{"formula": "CsRbO", "sg": "R3m", "case": "(11-20) surface, 6.2 Å film", "xc": "DFT (PBEsol)", "ionization potential [eV]": 2.38}
{"formula": "PdTe4", "sg": "P-1", "case": "neutral Pd vacancy, 30-atom cell", "xc": "HSE06+D3(BJ)", "electronic DOS in a window of about ±0.4 eV centered on the Fermi energy [states/eV per atom]": 0.390}
{"formula": "Fe8Si", "sg": "I4/mmm", "case": "(101) surface, 6.2 Å film", "xc": "DFT (PBEsol)", "electron work function [eV]": 4.28}
{"formula": "CrPd₄(001)", "sg": "#87", "case": "7.7 Å thick", "xc": "hybrid DFT (HSE06)", "remark": "not the ground state", "computed Eg [eV]": 0.00}
{"formula": "V₃P", "sg": "#223", "case": "Se_P, 1/8 substitution", "xc": "HISS", "electronic DOS in a window of about ±0.4 eV centered on the Fermi energy [states/eV per atom]": 0.277}
{"formula": "AgAl(100)", "sg": "#129", "case": "4.3 Å thick", "xc": "EAM (force field)", "surface energy γ [J/m²]": 1.12}
{"formula": "Cd₄Hg₂MgZnTe₈", "sg": "#1", "xc": "AM05", "remark": "doubtful: it includes the strain energy of another functional's geometry", "formation energy referenced to the Cm phases of Cd₂HgZnTe₄ and Cd₂HgMgTe₄ [meV/atom]": 0.523}
{"formula": "RaPdO₃", "sg": "#186", "case": "Cu_Pd, 1/6 substitution", "xc": "DFT (r2SCAN)", "substitution energy [eV]": 0.91}
{"formula": "rock-salt ZnO", "sg": "Fm-3m", "case": "Na substituting for Zn, 1 in 27", "experiment": "undoped ZnO (wurtzite, P63mc): band gap 3.37 eV", "xc": "DFT (LDA)", "computed widest band gap in the vicinity of the Fermi level [eV]": 0.986, "computed ε(lowest unoccupied) − ε(highest occupied) [eV]": 0.000}
{"formula": "HfRhPdSn", "sg": "F-43m", "case": "neutral Hf vacancy, 32-atom cell, from the pure elements", "xc": "hybrid DFT (HSE06)", "remark": "doubtful: it includes the strain energy of another functional's geometry", "formation enthalpy [eV]": 2.46}
{"formula": "SrCaBi₂O₆", "sg": "#146", "xc": "MACE-MPA-0 (machine-learned potential)", "remark": "doubtful: this method may have relaxed the cell to another structure than the given one", "formation energy per atom [eV atom⁻¹]": -1.99}
{"formula": "ScAu3O6", "sg": "P-1", "case": "P substituting for O (site 2 of 3), 16.7% P", "xc": "DFT (r2SCAN)", "mean distance between the dopant and its 3 nearest neighbours [Å]": 1.780, "relative change in volume per atom [%]": 13.53}